Simulation summary

## Mo (molybdenum) (Im-3m, no. 229), B-N interstitial pair, 108-site supercell, 2.45 Å apart, sharing 1 host neighbour, B beside 6 Mo, N beside 4 Mo
RPBE on rescaled r2SCAN geometries results
remark: not checked against measurements; the interaction reaches far, so further shells and periodic images may matter
binding energy (positive for attraction): -0.506 eV

## Ru (P63/mmc), C-N pair (interstitial C and interstitial N), 96-site supercell
r2SCAN meta-GGA results
remark: not checked against measurements; may not be converged with the k-mesh
Eb of the most stable configuration found (Eb > 0 for attraction): 0.019 eV

## Cu (copper) (Fm-3m, no. 225), substitutional Co-P pair (both on Cu sites), 108-site supercell, 3.59 Å apart, on lattice sites 3.57 Å apart, sharing 4 host neighbours
r2SCAN meta-GGA results
remark: this method missed its lab check on indium's pairs in Cu and Ag; a lower filling of the d orbitals may be missing
binding energy (positive for attraction): -0.043 eV